DFT results

According to one-shot HSE06 on r2SCAN+rVV10 orbitals and geometries, an M-phase (P21/c) Hf$_{0.5}$Zr$_{0.5}$O$_{2}$ (001) film with 6 layers of metal ions and vacuum on both sides (Hf and Zr occupying alternate planes, +1.5% equibiaxial strain, adsorbate-free) (remark: not checked against measurements) has a surface energy (mean of both faces, relative to the equally strained crystal) of 1.57 J/m2, a relative energy (unstrained monoclinic P21/c bulk taken as zero) of 472.7 meV per cation and a relative energy of the identically strained bulk counterpart (unstrained monoclinic P21/c bulk taken as zero) of 23.6 meV per cation. According to LDA on r2SCAN+rVV10 geometries, an unsupported 4-cation-layer HfO$_{2}$ (001) slab cleaved from the centrosymmetric orthorhombic Pbcn phase (Miller indices referred to a 4.9 × 5.7 × 5.2 Å cell, clean surface) (remark: not checked against measurements) has a surface energy (mean of both faces) of 1.86 J/m2, a relative energy with the bulk monoclinic (P21/c) phase set to zero of 995.2 meV per cation, a polymorph energy of the bulk from which the slab was cut, measured from the monoclinic (P21/c) bulk of 184.9 meV per cation and an abs(E$_{vac}$(top face) − E$_{vac}$(bottom face)) of 0.00 eV. According to r2SCAN+rVV10, a freestanding (111)-oriented film of cubic ZrO$_{2}$ (P$\bar{4}$3m, 5 cation layers thick) (in-plane lattice relaxed, with areas as cut, bare, held to its symmetry) (remark: not checked against measurements; keeps its phase only while its symmetry is held) has a surface energy (mean of both faces) of 1.25 J/m2, a relative energy with the bulk monoclinic (P21/c) phase set to zero of 441.9 meV per cation and an abs(E$_{vac}$(top face) − E$_{vac}$(bottom face)) of 0.10 eV.